Simulation summary

Crystal	System	Functional	Remark	Result
perovskite (CaTiO$_{3}$)_8 cell with 1 Ca missing and Ta occupying 2 of the Ti positions	lowest-energy configuration found, zero stress, space group P1, pseudocubic axes with a ≤ b ≤ c	PBEsol	the same calculation in r2SCAN+rVV10 missed its lab check; the cell is polar, so this may be a frozen ferroelectric's response	frequency of the soft mode polarized along a 75 cm^-1; frequency of the soft mode polarized along b 97 cm^-1; wavenumber of the soft transverse optical phonon polarised along c 240 cm^-1; relative weight of the soft mode in the phonon part of the permittivity (E ∥ a) 0.25; soft-mode fraction of the ionic dielectric constant along b 0.13; soft-mode fraction of the ionic dielectric tensor component ε$_{ion}$,cc 0.08
In$_{2}$O$_{3}$ in the amorphous state	O atom (neighbours In at 2.06 Å (which has 6 O), In at 2.06 Å (6 O), In at 2.10 Å (6 O)), undefected host, quenched structure no. 3	r²SCAN ΔSCF	not checked against measurements; a learned potential made the glass	O 1s core-level shift (CLS) from the mean O binding energy in the pristine film -0.53 eV
InGaZnO$_{4}$ (amorphous, low density, 4.75 g/cm³)	Ga atom (bonded to 4 O at 1.81 to 1.95 Å), undefected host, quenched structure no. 1	r2SCAN	such values missed their lab check; a learned potential made the glass	⁷¹Ga NMR quadrupolar coupling parameter C_Q 24.7 MHz; EFG asymmetry parameter η 0.74
β-ZrF$_{4}$ (100) facet	reaction Zr* + F* + C2H6(g) → Zr(C2H5)* + HF(g) at a top Zr atom (originally bonded to 6 F), simulation cell with a 1.54 nm² cross-section parallel to the surface	ωB97M-V//r²SCAN+rVV10	not checked against measurements	reaction energy ΔE for taking up the ligand 2.10 eV
monoclinic hafnium oxide	Au interstitial, charge 0, spin 1/2, about C1 symmetry, nucleus: O with 4 Hf at 2.06 to 2.46 Å and 1 Au at 2.35 Å, 2.35 Å from the atom with the most spin	r²SCAN on HSE06 geometries	this charge is never the stable one	¹⁷O C$_{Q}$ -1.37 MHz; N↑ − N↓ in the atom's Voronoi cell 0.083 electrons
amorphous In-Zn oxide (In:Zn = 5:1)	O atom (bonded to 4 In at 2.15 to 2.24 Å), defect-free, quenched sample 1	r2SCAN	such values missed their lab check; a learned potential made the glass	nuclear quadrupole coupling constant C_Q of ¹⁷O 2.94 MHz; EFG asymmetry parameter η 0.09
a-InGaZnO (In:Ga:Zn = 2:1:2)	Zn atom (bonded to 5 O; 2.63 Å from the defect) at interstitial H (charge -1; as a hydroxyl; nearest metals Zn at 2.5 Å, In at 2.6 Å, Ga at 2.6 Å, Zn at 2.6 Å and Zn at 2.7 Å)	HSE06 on r²SCAN geometries	such values missed their lab check; a learned potential made the glass; it may ionize in a larger cell; metals trap two of the electrons, and in HSE06 such forms are almost never as stable as charge +1; the sign means little, as η is near 1	⁶⁷Zn quadrupole coupling constant (C_Q) -18.3 MHz
[Fe(C$_{2}$O$_{4}$)$_{2}$(H$_{2}$O)$_{2}$]− in water	octahedral, sextet, ligand bound by 4 carboxyl O; ligand, in any protonation state: oxalate	B3LYP-D4/C-PCM with 12 explicit outer waters	-	average bond distance between Fe and the carboxyl O of the ligand 2.030 Å; mean Fe–O(H2O) bond length 2.040 Å; number of H-bonds donated to outer-shell waters 4; total number of HBs accepted from the outer solvating waters 8